Calculations on a (11-20) film of Ta2C (about 8 Å thick) with LDA yield a work function Φ of 4.17 eV.

Calculations on the rocksalt LuBi (001) surface (space group Fm-3m) (thickness t = 6.2 Å) with revPBE yield a work function Φ of 3.85 eV.

With GGA-PBEsol, we obtain for the (110) surface of BaSrCa8 (space group P4/m) (18.6 Å film) a work function Φ of 2.76 eV.

With GGA-PBEsol, we obtain for the tetragonal TiHfCN (110) surface (space group P4/mmm) (thickness t = 4.5 Å) a work function Φ of 2.82 eV.

With r²SCAN, we obtain for the (010) surface of Ti3MoN2 (space group Imm2) (4.2 Å film) a work function Φ of 3.30 eV.

Calculations on the (11-20) surface of HfZrC2 (space group R-3m) (8.2 Å film) with GGA-PBEsol yield a work function Φ of 3.69 eV.

With GGA-PBEsol, we obtain for the (11-20) surface of MnFe3 (space group P-6m2) (4.9 Å film) (remark: doubtful: the cells may differ in a second way, such as a distortion that only some of them made, so their differences needn't come from the stated change) a work function Φ of 4.61 eV.

With GGA-PBEsol, we obtain for Br substituting for S (3-fold site) in a sheet of Bi2S3 (1 in 18) (remark: doubtful) a work function Φ of 4.28 eV.

Calculations on the orthorhombic TaNbCN (100) surface (space group Pmm2) (thickness t = 7.8 Å) with GGA-PBEsol yield a work function Φ of 3.94 eV.

Calculations on a 2D slab of monoclinic TaSnS4 (space group P2/m) (thickness of 2 layers) with r2SCAN+D3(BJ) yield a work function Φ of 5.54 eV.

With r²SCAN, we obtain for a (111) film of Al (about 12 Å thick, with Ti for the outermost Al) a work function Φ of 4.39 eV.

Calculations on a thin (010)-oriented layer of TiSi (≈8-Å-thick layer) with GGA-PBEsol yield a work function Φ of 3.64 eV.

Calculations on the tetragonal IrCoNiSi6 (100) surface (space group I4mm) (thickness t = 7.7 Å) with revPBE yield a work function Φ of 4.62 eV.

Calculations on the (110) surface of TiNbCN (space group P4/mmm) (4.3 Å film) with GGA-PBE yield a work function Φ of 2.81 eV.

Calculations on a sheet of WCTe (space group Cmc21) (3 layers) with LDA yield a work function Φ of 4.51 eV.

Calculations on a thin (110)-oriented layer of PdHg (≈11-Å-thick layer) with LDA yield a work function Φ of 4.84 eV.